Computed values

compound & space group & system & functional & remark & result \\
\hline
ordered Ga$_2$S$_{0.5}$Se$_{2.5}$ & C2/m, No. 12 & - & DFT (PBEsol) & - & computed E$_g$ 0.00 eV \\
Sc4C3 & I-43d & +1% biaxial strain in the (001) plane & DFT (PBEsol) & - & atomic volume 13.2 Å³/atom \\
Na$_3$O$_4$Pu & Fmmm, No. 69 & - & DFT (PBEsol) & - & largest local magnetic moment (spin contribution) 2.618 Bohr magnetons \\
C6H6Cl6FeO9Ru2 & P-1 & at 1 GPa & rVV10 & - & net magnetic moment μ 0.13 μB/atom \\
Ge3Si3C2 & Pmm2 & -3.6% uniaxial strain along [001] & TASK & - & photon energy at which the absorption coefficient reaches 10 μm⁻¹ 2.521 eV; reflectivity at 589 nm 31.47 %; n at 589 nm 3.534; extinction coefficient at 589 nm 0.262; n at 193 nm 2.236; extinction coefficient at 193 nm 3.452 \\
Co$_4$GaNi$_3$ & I4/mmm, No. 139 & -0.5% (001) biaxial strain & DFT (PBEsol) & - & (001) out-of-plane strain 0.611 % \\
Pb$_7$SSe$_5$Te & R3m, No. 160 & - & r2SCAN meta-GGA & - & ρ 7.989 g/cm³; average distance from each atom to its closest neighbor 3.083 angstrom; lattice constant a 4.384 angstrom; c 75.12 angstrom; mean distance between the Pb site and its first-shell neighbors 3.090 angstrom \\
Y2Ir4InGe3 & P-4m2 & - & DFT-LDA & - & mean density of states in a window of roughly ±0.2 eV centred on E$_F$ 0.573 states/eV per atom \\
ordered Sn$_{0.5}$Si$_{2.5}$N$_4$ & Pm, No. 6 & - & r2SCAN meta-GGA & - & atomic volume 11.3 Å³/atom \\
ordered Cd$_{0.75}$Zn$_{0.25}$Te & P-43m, No. 215 & - & DFT (PBEsol) & - & directional harmonic mean hole mass ⟨1/m$_h$*⟩⁻¹ 0.152 m_e \\
Nb$_6$PdPt$_3$Ta$_6$ & R3, No. 146 & - & r2SCAN meta-GGA & - & atomic volume 17.3 Å³/atom \\
HfNbPt$_2$Te$_8$ & C2/m, No. 12 & - & rVV10 & without LO-TO splitting & highest optical phonon frequency at Γ 198 cm⁻¹ \\